* CoTeI in #59, 2D form, layer count 2: GAM vacuum work function 5.05 eV
* PrPd2Si2 in I4/mmm: GAM (remark: not the ground state) computed band gap 0.00 eV
* ScRhZn4 in F-43m, neutral Rh-on-Zn antisite, 24-atom cell, from the pure elements: r²SCAN+SOC energy of formation 0.57 eV
* Sr2PdCu3Sn4 in C222, Zr substituting for Sr, 1 in 6: r²SCAN density of electronic states g(E) within roughly 0.4 eV on either side of the Fermi level 0.415 states/eV per atom
* BeZn2STe2 in P63mc, (10-10) surface, 3.5 Å film: HSE12+SOC valence band maximum below the vacuum level 5.87 eV
* aluminum oxide(10$\bar{1}$0) slab in #194, 7.8 Å thick layer: HSE surface energy γ 1.48 J m⁻²; vs measured: Al2O3 (phase not stated): mean surface energy = 0.905 J/m² (face)
* GaBAl$_{6}$N$_{4}$As$_{4}$ in #1: r²SCAN enthalpy of formation -0.66 eV per atom
* Fe$_{5}$Al$_{6}$(001) slab in #71, 5.9 Å thick layer: PBEsol+SOC vacuum work function 4.62 eV